formula & case & theory & remark & Ge 3d5/2 BE shift from Ge with 4 bonded I neighbors in GeI4 vapor [eV] \\
\hline
amorphous SiO2 surface at a coverage of 4.1 OH per nm² & Ge atom (in GeI2; bonded to 2 I, and to 2 O of the surface) of the adsorbed product of the step O-H* + O-GeI3* → (O)2GeI2* + HI (earlier: GeI4 binds at O-H and loses I as HI), coverage 0.69 per nm² & HSE06 ΔSCF on r2SCAN+rVV10 geometries & not checked against measurements; one small patch, and a learned potential made the glass; the surface is metastable, as it has a lower form; a 3p hole stands in for the 3d one; the product may have lower forms & 0.26 \\